- cubic GaAs, Co_Ga defect, charge -1, spin 3/2, about Td symmetry, nucleus: As with 1 Co at 2.42 Å and 3 Ga at 2.43 Å, 2.42 Å from the atom with the most spin, mean of 4 alike: DD-PBE0 on HSE06 geometries (remark: the isotropic part lacks core polarization) ⁷⁵As isotropic hfcc 46.2 MHz, ⁷⁵As anisotropic hyperfine constant b (A∥ = a + 2b) 4.47 MHz